DFT results

TaNi2Si2 in Fmmm by MACE-MPA-0 (machine-learned potential) => volume 12.7 Å³/atom
LaPdCuZn in R3m, No. 160, -3.6% biaxial strain in the (11-20) plane by r2SCAN => lowest optical phonon at the zone centre (negative if imaginary) 79.51 cm⁻¹
Ru4Zn2SnGe in P4/mmm by vdW-DF3-opt1 => density of states within about 0.2 eV of the Fermi level 1.021 states/eV per atom
Be4CdS5 in I-4m2, No. 119 by r2SCAN => bulk modulus 89 GPa